Calculations on vanadium (V, which isn't a vacancy) on Mg's site in MgZnSe2 in P-4m2 (an ordered alloy) with HSE06 (remark: this method missed its lab check) yield a most positive thermodynamically stable charge state of 1 e and a lowest charge state that is stable of 0.00 e. With r2SCAN with HSE06 band edges, we obtain for an Er atom occupying a Bi lattice site (Er_Bi) in Aurivillius-phase SrBi2Ta2O9 in Cmc21 (remark: the carriers may be the host's own; a charge may not be stable) a most positive thermodynamically stable charge state of 4 e. With DD-RSH-CAM, we obtain for a N atom occupying a Te lattice site (N_Te) in rhombohedral Bi2Te3 in R-3m (on the 6c site with 3 Bi + 2 Te neighbours at a mean 3.36 Å) (remark: this method missed its lab check) a most positive thermodynamically stable charge state of 0.00 e and a lowest charge state that is stable of -1 e. With DD-RSH-CAM, we obtain for a Cd atom occupying a Ga lattice site (Cd_Ga) in luzonite Ga3AlAs4 in P-43m (an ordered alloy) (remark: this method missed its lab check) a most positive thermodynamically stable charge state of 0.00 e and a lowest charge state that is stable of -1 e. Calculations on a Li atom occupying an Al lattice site (Li_Al) in monoclinic YAl3N4 in Cm (an ordered alloy, on the 2a site with 4 N neighbours at a mean 1.95 Å) with r2SCAN with HSE06 band edges (remark: a further charge may be stable) yield a most positive thermodynamically stable charge state of 0.00 e and a lowest charge state that is stable of -2 e. With HSE06, we obtain for Ge on Te's site in Mg3CdTe4 in P-43m (an ordered alloy) (remark: a further charge may be stable) a most positive thermodynamically stable charge state of 4 e and a lowest charge state that is stable of -2 e. With r2SCAN+rVV10 with HSE06 band edges, we obtain for a Mo atom occupying an Al lattice site (Mo_Al) in tetragonal GaAlSb2 in P-4m2 (an ordered alloy) (remark: a further charge may be stable) a most positive thermodynamically stable charge state of 1 e and a lowest charge state that is stable of -1 e. Calculations on a Pt atom occupying a Zr lattice site (Pt_Zr) in HfZrO4 in P-1 (an ordered alloy) with r2SCAN with HSE06 band edges (remark: a lower state may be missing; the carriers may be the host's own; a charge may not be stable) yield a most positive thermodynamically stable charge state of 2 e. Calculations on a La atom occupying a Zn lattice site (La_Zn) in cubic MgZn7Se8 in F-43m (an ordered alloy, on the 4b site with 4 Se neighbours at a mean 2.47 Å) with DD-RSH-CAM (remark: this method missed its lab check) yield a most positive thermodynamically stable charge state of 1 e and a lowest charge state that is stable of 0.00 e. Calculations on a Sn atom occupying a Se lattice site (Sn_Se) in antimonselite (Sb2Se3) (on the 4c site with 3 Sb neighbours at a mean 2.87 Å) with HSE06 (remark: a further charge may be stable) yield a most positive thermodynamically stable charge state of 4 e. With HSE06, we obtain for a Ba atom occupying a Zn lattice site (Ba_Zn) in rhombohedral ZnInGaO4 in R3m a most positive thermodynamically stable charge state of 1 e and a lowest charge state that is stable of 0.00 e. Calculations on Sc on Ta's site in Ta3N5 in Cmcm (on the 4c site with 6 N neighbours at a mean 2.08 Å) with HSE06 yield a most positive thermodynamically stable charge state of 3 e. With HSE06, we obtain for a Fe atom occupying an Al lattice site (Fe_Al) in CuAu-ordered GaAlAs2 (an ordered alloy) (remark: this method missed its lab check) a most positive thermodynamically stable charge state of 0.00 e and a lowest charge state that is stable of -1 e. Calculations on a F atom occupying a Sb lattice site (F_Sb) in cubic Al4Sb3As in P-43m (an ordered alloy) with r2SCAN+rVV10 with HSE06 band edges (remark: a charge may not be stable; a further charge may be stable) yield a most positive thermodynamically stable charge state of 2 e and a lowest charge state that is stable of -2 e. Calculations on Y on Hf's site in HfO2 in P42/nmc with HSE06 (remark: not checked against measurements) yield a most positive thermodynamically stable charge state of 1 e and a lowest charge state that is stable of -1 e. With HSE06, we obtain for a Ba atom occupying an Al lattice site (Ba_Al) in cubic Ga7AlAs8 in F-43m (an ordered alloy) (remark: not checked against measurements) a most positive thermodynamically stable charge state of 1 e and a lowest charge state that is stable of -1 e. With DD-RSH-CAM, we obtain for an interstitial Cr atom (Cr_i) in rhombohedral Pb2ZrTiO6 in R3m (remark: a lower state may be missing; a further charge may be stable; a charge may not be stable; this method missed its lab check) a most positive thermodynamically stable charge state of 6 e. With r2SCAN with HSE06 band edges, we obtain for a Be atom occupying a Zr lattice site (Be_Zr) in orthorhombic PbZrO3 in Pbam (remark: a further charge may be stable) a most positive thermodynamically stable charge state of 0.00 e and a lowest charge state that is stable of -2 e. With r2SCAN+rVV10 with HSE06 band edges, we obtain for a Mn atom occupying a Hf lattice site (Mn_Hf) in CdI2-type HfS2 (remark: a further charge may be stable; this method missed its lab check) a most positive thermodynamically stable charge state of 0.00 e and a lowest charge state that is stable of -1 e. With r2SCAN+rVV10 with HSE06 band edges, we obtain for a Be atom occupying an In lattice site (Be_In) in cubic In3AlAs4 in P-43m (an ordered alloy) (remark: this method missed its lab check) a most positive thermodynamically stable charge state of 0.00 e and a lowest charge state that is stable of -1 e. With dielectric-dependent range-separated hybrid r2SCAN, we obtain for Pb on W's site in free-standing monolayer 2H-WSe2 a maximum stable defect charge q_max of 1 e and a stable charge state, min. of -2 e. Calculations on a Ca atom occupying a B lattice site (Ca_B) in monoclinic Al7BN8 in Cm (an ordered alloy) with HSE06 (remark: a further charge may be stable; not checked against measurements) yield a most positive thermodynamically stable charge state of 1 e and a lowest charge state that is stable of -1 e. With HSE06, we obtain for Li on In's site in InAlP2 in P-4m2 (remark: a charge may not be stable; a further charge may be stable) a most positive thermodynamically stable charge state of 0.00 e. Calculations on a B atom occupying a Ga lattice site (B_Ga) in wurtzite GaN in P63mc with DD-RSH-CAM yield a most positive thermodynamically stable charge state of 1 e and a lowest charge state that is stable of 0.00 e.